First-principles data

Formula & Space group & Theory & Calculated band gap [eV] \\
\hline
cubic ordered Ba$_{0.5}$Ca$_{0.5}$Zn$_{0.5}$Cd$_{0.5}$ & F-43m & optB88-vdW & 0.00 \\